Calculations on CHCHC on the (0001) surface of ruthenium precovered with 11.8 oxygen atoms per nm² (cell cross-section 1.02 nm^2) with rev-vdW-DF2 (remark: this method missed its lab check on clean surfaces; the layer rearranges into a higher form than its reference, and a lower one may exist) yield a ΔE_form (ref. CH4(g) and H2(g)) of 4.38 eV and a ΔE_ads relative to the clean surface (positive = weaker adsorption) of 1.82 eV. Calculations on O at an interstitial site in amorphous In-Ga oxide (In:Ga = 1:2 at. ratio) (at a site where it rests at charge 0 as a peroxide ion, with O bonded to Ga at 2.00 Å, In at 2.27 Å, and O bonded to Ga at 1.91 Å, Ga at 2.02 Å, Fermi level at the conduction band minimum, against ½O2) with r²SCAN (remark: a learned potential made the glass; not checked against measurements, and a related check on crystals missed; a single hole may be bound too weakly; one site in one model) yield a formation energy of the defect in the -1 charge state of 0.01 eV. With HISS, we obtain for O at an interstitial site in amorphous In-Ga oxide (In:Ga = 1:1 at. ratio) (at a site where it rests at charge 0 as a peroxide ion, with O bonded to Ga at 1.96 Å, Ga at 2.01 Å, and O bonded to Ga at 1.89 Å, Fermi level at the conduction band minimum, against ½O2) (remark: a learned potential made the glass; not checked against measurements, and a related check on crystals missed; a single hole may be bound too weakly; one site in one model) a formation energy of the defect in the -1 charge state of 0.06 eV. With DD-PBE0, we obtain for Cl on O's site in amorphous In-Ga oxide (In:Ga = 2:1) (at an O site originally bonded to Ga at 1.86 Å, Ga at 1.94 Å, In at 2.26 Å, Fermi level at the conduction band minimum, against ½Cl2 and ½O2) (remark: a learned potential made the glass; not checked against measurements; one site in one model) a formation energy of the defect in the +1 charge state of 1.96 eV. Calculations on CH3C(O)CHC(CH2)O adsorbed on Rh(211) with optB88-vdW//rev-vdW-DF2 (remark: the same calculation in rev-vdW-DF2 missed its lab check) yield a formation energy relative to CH4(g), H2O(g) and H2(g) of 3.82 eV. Calculations on SiH2Cl adsorbed on Si-terminated CoSi2(111) precovered with 6.3 CH2CHCH2 per nm² (1.12 nm² cell) with RPBE//rev-vdW-DF2 (remark: the same calculation in rev-vdW-DF2 missed its lab check on clean surfaces; the surface itself rearranges; the layer rearranges into a higher form than its reference, and a lower one may exist; the search may have missed a lower arrangement of the layer) yield a formation energy relative to SiH4(g), HCl(g) and H2(g) of 0.64 eV and a ΔE_ads relative to the clean surface (positive = weaker adsorption) of 1.74 eV. With HSE06, we obtain for a Ga vacancy near the interface of Al2O3 on GaN(0001) (1.6 Å into the GaN from interface 2, the N face, (000-1), of GaN against Al2O3, at a site bonded to 4 N, Fermi level at the VBM of GaN, against α-Ga) (remark: one site in one model; not converged with the cell's size; a hybrid's energy for a metal is a doubtful reference; not checked against measurements) a formation energy, charge state -3 of 13.45 eV. Calculations on CH3CHCHC adsorbed on Ni/Si-terminated NiSi(010) (axes b < a < c) with rev-vdW-DF2 (remark: this method missed its lab check) yield a ΔE_form (ref. CH4(g) and H2(g)) of 2.97 eV. Calculations on atomic H adsorbed on Mo(110) precovered with 2.3 (Cp) per nm² (1.75 nm² cell) with optB88-vdW//rev-vdW-DF2 (remark: the same calculation in rev-vdW-DF2 missed its lab check on clean surfaces) yield an energy of formation from H2(g) of -0.66 eV. With r²SCAN, we obtain for nitrogen substituting for oxygen in amorphous indium gallium zinc oxide (In:Ga:Zn = 5:1:6) (nearest neighbors of the original O atom: Zn (1.99 Å), In (2.05 Å), Zn (2.12 Å), In (2.31 Å), EF = EC, vs. ½N2 and ½O2) (remark: a learned potential made the glass; not checked against measurements, and a related check on crystals missed; a single hole may be bound too weakly; one site in one model) a formation energy of the defect in the 0 charge state of 4.31 eV. Calculations on nitrogen substituting for oxygen in amorphous indium gallium zinc oxide (In:Ga:Zn = 3:2:1) (on the oxygen site formerly bound to gallium at 1.89 Å, zinc at 1.94 Å and indium at 2.18 and 2.49 Å, Fermi energy at the conduction band edge, with respect to ½N2 and ½O2) with DD-PBE0 (remark: a learned potential made the glass; not checked against measurements, and a related check on crystals missed; one site in one model) yield a formation energy of the defect in the +1 charge state of 6.14 eV and a formation energy of the defect in the -1 charge state of 3.49 eV. With RPBE//rev-vdW-DF2, we obtain for Ti(CH3)Cl2 adsorbed on Al-terminated γ-TiAl(110) (remark: the same calculation in rev-vdW-DF2 missed its lab check; may include the slab's own magnetism) a formation energy relative to Ti(s), CH4(g), HCl(g) and H2(g) of -2.59 eV. Calculations on Al(Me-amd)Cl adsorbed on Al-terminated θ-CuAl2(001) (Me-amd: N,N'-dimethylacetamidinate) with optB88-vdW//rev-vdW-DF2 (remark: the same calculation in rev-vdW-DF2 missed its lab check) yield an energy of formation from Al(s), CH4(g), NH3(g), HCl(g) and H2(g) of 0.24 eV. With optB88-vdW//rev-vdW-DF2, we obtain for the cyclic fragment cyclo[CCCHCHCHCHCHCH] on the Si-terminated IrSi(011) slab (cell axes b < a < c) (remark: the same calculation in rev-vdW-DF2 missed its lab check) a ΔE_form (ref. CH4(g) and H2(g)) of 9.76 eV. Calculations on the O2 interstitial in melt-quenched amorphous InGaZnO4 (quench rate: 270 K/ps) (site: beside a void, form at q = 0: triplet O2, metal bonds: none on either O, EC − EF = 0 eV, reference: O2(g)) with HSE06 (relaxed in HSE06) (remark: a learned potential made the glass; not checked against measurements, and a related check on crystals missed; without dispersion; one site in one model; includes a lasting rearrangement of the glass) yield a formation energy of the defect in the -1 charge state of -0.26 eV and a formation energy of the defect in the -2 charge state of -1.20 eV. Calculations on Ti(HN(CH3)2)(N(CH3)2)(NH) adsorbed on N/Ti-terminated TiN(100) with r2SCAN+rVV10//rev-vdW-DF2 (remark: the same calculation in rev-vdW-DF2 missed its lab check) yield a formation energy relative to Ti(s), CH4(g), NH3(g) and H2(g) of 1.34 eV. Calculations on an interstitial O2 molecule in 1:1:2 amorphous In-Ga-Zn oxide (ratio In:Ga:Zn) (EF at the conduction band minimum, O2 gas reservoir, average for sites adjoining voids) with HSE06 (remark: a learned potential made the glass; not checked against measurements, and a related check on crystals missed; without dispersion) yield a formation energy of the defect in the 0 charge state of 0.98 eV, a formation energy of the defect in the -1 charge state of 0.40 eV and a formation energy of the defect in the -2 charge state of -0.12 eV. Calculations on one added water molecule (whole or as two hydroxyls) in amorphous In-Ga-Zn oxide (In:Ga:Zn = 1:4:1) (at a site beside a void where it rests at charge 0 as two hydroxyls, with O bonded to Ga at 1.84 Å, Zn at 2.09 Å, and O bonded to In at 2.21 Å, In at 2.26 Å, In at 2.44 Å, Fermi level at the conduction band minimum, against water vapour) with HSE06 (remark: a learned potential made the glass; not checked against measurements, and a related check on crystals missed; without dispersion; one site in one model) yield a formation energy of the defect in the 0 charge state of -0.93 eV. Calculations on Cl on O's site in amorphous In-Ga-Zn oxide (In:Ga:Zn = 2:3:1) (at an O site originally bonded to Ga at 1.84 Å, Ga at 1.85 Å, In at 2.16 Å, Fermi level at the conduction band minimum, against ½Cl2 and ½O2) with HSE06 (remark: a learned potential made the glass; not checked against measurements; one site in one model; the ion has left its site, so it's more like an interstitial near a neutral vacancy) yield a formation energy of the defect in the -1 charge state of 3.00 eV. With r2SCAN+rVV10//rev-vdW-DF2, we obtain for RuO(OH) adsorbed on Al-terminated RuAl(100) (remark: the same calculation in rev-vdW-DF2 missed its lab check) an E_form (ref. Ru(s), H2O(g), H2(g)) of -0.60 eV. Calculations on PF2 adsorbed at the (011) face of PtSi with Si termination (axis convention b < a < c) with r2SCAN+rVV10//rev-vdW-DF2 (remark: the same calculation in rev-vdW-DF2 missed its lab check) yield a formation energy relative to HF(g), PH3(g) and H2(g) of -1.53 eV. Calculations on TiI2 adsorbed on the (131) surface of C54-phase TiSi2 with mixed Si/Ti termination (lattice parameters a < b < c) with rev-vdW-DF2 (remark: this method missed its lab check) yield an E_form (ref. Ti(s), HI(g), H2(g)) of -5.22 eV. Calculations on Al(EtCp)I adsorbed on Al/Ir-terminated IrAl(110) with RPBE//rev-vdW-DF2 (remark: the same calculation in rev-vdW-DF2 missed its lab check; some starts fell apart, so it may be short-lived) yield a formation energy relative to Al(s), CH4(g), HI(g) and H2(g) of 5.54 eV. With optB88-vdW//rev-vdW-DF2, we obtain for SiH(CH3)2 adsorbed on the Pt (111) facet (remark: the same calculation in rev-vdW-DF2 missed its lab check; some starts fell apart, so it may be short-lived) a formation energy relative to CH4(g), SiH4(g) and H2(g) of -1.08 eV. Calculations on interstitial H in amorphous In-Ga-Zn-O with an In:Ga:Zn atomic ratio of 2:1:3 (mean over 4 sites with 1 In around the site, Fermi level at the conduction band minimum, against ½H2) with HSE06 (remark: a learned potential made the glass; not checked against measurements) yield a ΔEf for q = -1, considering only hydridic H for q = -1 of 1.28 eV. With r2SCAN+rVV10//rev-vdW-DF2, we obtain for AlH(CH3)2Cl adsorbed on the Al/Rh termination of RhAl(110) (remark: the same calculation in rev-vdW-DF2 missed its lab check; a bond is so stretched that an adsorbate may be little more than its pieces; some starts fell apart, so it may be short-lived) a formation energy relative to Al(s), CH4(g), HCl(g) and H2(g) of -2.26 eV. Calculations on an interstitial N2 molecule in amorphous In-Ga-Zn oxide (In:Ga:Zn = 4:2:3) (at a site beside a void where it rests at charge 0 as an N2 molecule, with N bonded to no metal, and N bonded to no metal, Fermi level at the conduction band minimum, against N2 gas) with HISS (remark: a learned potential made the glass; not checked against measurements; without dispersion; one site in one model) yield a formation energy of the defect in the 0 charge state of 1.21 eV. With r2SCAN+rVV10//rev-vdW-DF2, we obtain for SiI2OH adsorbed on Si-terminated tetragonal MoSi2(112) (remark: the same calculation in rev-vdW-DF2 missed its lab check; some starts fell apart, so it may be short-lived) a ΔEf [H2O(g)/SiH4(g)/HI(g)/H2(g) reference] of -3.79 eV. Calculations on SiF2N(CH3)2 adsorbed on the (10-12) facet of TaSi2 with Si as the terminating layer with rev-vdW-DF2 (remark: this method missed its lab check) yield a formation energy w.r.t. CH4(g), NH3(g), SiH4(g), HF(g) and H2(g) of -2.73 eV. With r2SCAN+rVV10//rev-vdW-DF2, we obtain for CHCC(O)CHC adsorbed on Ir(211) (remark: the same calculation in rev-vdW-DF2 missed its lab check) a formation energy relative to CH4(g), H2O(g) and H2(g) of 5.89 eV. Calculations on substitutional Cl on the O site in amorphous In-Zn-O (In:Zn = 1:1) (site: O, original coordination: 3 In (2.08, 2.12, 2.15 Å), Fermi level: CBM, reference states: ½Cl2 and ½O2) with HSE06 (relaxed in HSE06) (remark: a learned potential made the glass; not checked against measurements; one site in one model; may include the glass's own relaxation) yield a formation energy of the defect in the -1 charge state of 2.37 eV. Calculations on substitutional N on the O site in amorphous In-Ga-O (In:Ga = 1:5) (site: O, original coordination: 3 Ga (1.84, 1.90, 1.98 Å), Fermi level: CBM, reference states: ½N2 and ½O2) with DD-PBE0 (remark: a learned potential made the glass; not checked against measurements, and a related check on crystals missed; one site in one model) yield a formation energy of the defect in the +1 charge state of 5.96 eV.